Calculated properties

[DFT-r2SCAN] Al2SrS2Se2 (space group Cccm, No. 66): hole mass (harmonic mean over directions) = 0.785 m_e
[r2SCAN+rVV10] Zn6SeTe5 (space group Pmm2, No. 25): hole mass (harmonic mean over directions) = 0.255 m_e
[HLE17] TePBr (space group P3m1, No. 156): hole mass (harmonic mean over directions) = 0.807 m_e
[SCAN+rVV10] Zn2Mg2S3Te (space group P3m1, No. 156): hole mass (harmonic mean over directions) = 0.440 m_e
[DFT-r2SCAN] Al2SrS4 (space group I422, No. 97): hole mass (harmonic mean over directions) = 1.381 m_e, shear modulus (Hill average) = 25.47 GPa, Young's modulus (Hill average) = 63.05 GPa, elastic constant C11 = 60.01 GPa, elastic constant C12 = 23.78 GPa
[vdW-DF3-opt1] BiSbSe2Te (space group Cm, No. 8) (remark: doubtful: the gap is so narrow that the bands may be inverted): hole mass (harmonic mean over directions) = 0.151 m_e
[DFT-r2SCAN] BiAcRb2S4 (space group P2/m, No. 10): hole mass (harmonic mean over directions) = 0.822 m_e
[DFT (LDA)] Zn3SnSe2Te2 (space group Amm2, No. 38): hole mass (harmonic mean over directions) = 0.452 m_e, shear modulus (Hill average) = 21.83 GPa, Young's modulus (Hill average) = 57.20 GPa, Poisson's ratio (Hill average) = 0.310, longitudinal speed of sound in a polycrystal = 3.698 km/s